KCaScCl6 (P-31c); r2SCAN+rVV10; shear modulus 7.9 GPa; modulus of elasticity in tension 20.8 GPa; ν 0.32; mass density 2.15 g/cm³; bulk modulus B 16.3 GPa; universal anisotropy index A^U 2.0
Hg5N4 (C2/m); r2SCAN+rVV10; average atomic basin volume of mercury from Bader analysis 34.2 Å^3; average atomic basin volume of nitrogen from Bader analysis 17.4 Å^3
orthorhombic Hf3Ni2Cu (Cmmm); r²SCAN; imaginary part of the interband dielectric function at 0.5 eV 80; imaginary part of the interband dielectric function at 0.75 eV 52; imaginary part of the interband dielectric function at 1 eV 28; imaginary part of the interband dielectric function at 1.25 eV 18; imaginary part of the interband dielectric function at 1.5 eV 13; imaginary part of the interband dielectric function at 2 eV 10
In3UI7 (P1); r2SCAN+U; total magnetic moment per atom 0.18 μB/atom
orthorhombic Fe3Rh3Pt2 (Pmmm); r²SCAN; Fe 3d PDOS at E_F (states/eV/Fe atom) 0.48; Rh 4d PDOS at E_F (states/eV/Rh atom) 0.80; Pt 5d PDOS at E_F (states/eV/Pt atom) 0.37
orthorhombic Y3Ni2Sn7 (Cmmm); r²SCAN; spectral reflectance R(λ) at 450 nm 58 %; spectral reflectance R(λ) at 550 nm 56 %; spectral reflectance R(λ) at 633 nm 59 %; spectral reflectance R(λ) at 650 nm 60 %
hexagonal FrLi(NH2)2 (P6222); r2SCAN shifted to the HSE06 gap; index of refraction at 589 nm for light polarized perpendicular to the c-axis 1.75; n (E ∥ c, λ = 589 nm) 1.80
monoclinic Ba2SrZn2P4 (C2/m); r2SCAN+rVV10; formation enthalpy -1.04 eV/atom
tetragonal Ir5InAl4 (P4/mmm); r²SCAN; calculated band gap including spin-orbit coupling 0.00 eV
Pt2CuIn4 (R-3m); r²SCAN; occupation n_5p per In atom 1.9; occupied In 5p band centre relative to E_F -3.50 eV
hexagonal Ba7Ca2 (P-62m); r²SCAN; Ba 5d PDOS at E_F (states/eV/Ba atom) 0.79; Ca 3d PDOS at E_F (states/eV/Ca atom) 0.49
Mo3S7Cl4 (P21/c); r2SCAN+rVV10; occupation n_4d per Mo atom 5.0; occupation n_3p per S atom 4.1; centroid of the occupied S 3p PDOS (E_VBM = 0) -3.79 eV; occupation n_3p per Cl atom 5.4; centroid of the occupied Cl 3p PDOS (E_VBM = 0) -2.56 eV
hexagonal ZrPt2Zn3 (P6/mmm); r²SCAN; volume-normalized absorption cross section of a small nanosphere in water (400–700 nm) 18 μm²/μm³; volume-normalized absorption cross section of a small nanosphere in water (700–1350 nm) 4.0 μm²/μm³
hexagonal ErCo3Ga2 (P6/mmm); r²SCAN; volume per atom 14.6 Å3/atom
trigonal BiPdPtO6 (P-31c); r²SCAN; occupation n_5d per Pt atom 7.5; occupied Pt 5d band centre relative to E_F -4.18 eV; occupation n_2p per O atom 4.9; occupied O 2p band centre relative to E_F -3.67 eV
ErAl2 (Fd-3m); r²SCAN; volume-normalized absorption cross section of a small nanosphere in water (400–700 nm) 12 μm²/μm³; volume-normalized absorption cross section of a small nanosphere in water (700–1350 nm) 4.0 μm²/μm³
monoclinic PdAu8In2 (C2/m); r²SCAN; abs(C_Q) for In 80.7 MHz; In NQR frequency ν_NQR (highest line) 12.6 MHz
Gd2PbAt2 (P-3m1); HSE; calculated minimum direct energy gap 0.83 eV
tetragonal TlBCl4 (P-421c); r2SCAN shifted to the HSE06 gap + SOC; refractive index n (λ → ∞) 1.82; ε_inf 3.32; n at 589 nm 1.86; birefringence Δn at long wavelengths 0.034; Δn at 589 nm 0.038; Abbe value 32
triclinic C2S7Cl6 (P-1); r2SCAN+rVV10; formation enthalpy -0.12 eV/atom
tetragonal Ti3Fe2Ga (P4/mmm); r²SCAN (remark: metallic, and in good metals electrons carry most of the heat); bulk/shear modulus ratio 1.70; longitudinal wave velocity 6.00 km/s; v_t 3.45 km/s; v_m 3.83 km/s; Debye temp. 471 K; theoretical minimum κ_L 1.2 W m-1 K-1
monoclinic CaNi3Si2 (C2/m); r²SCAN; ε_1 at 633 nm -7.9; imaginary relative permittivity (2nk) at 633 nm 13
NiMn2Se4 (Fd-3m); r²SCAN; D(E_F) 0.48 per eV per atom
trigonal SrMg2Sb2 (P-3m1); r2SCAN+rVV10; rate of change of the band gap with pressure -30.2 meV/GPa; calculated band gap volume deformation potential 1.29 eV; calculated a_V (lowest direct gap) -1.97 eV; bulk modulus B 42.6 GPa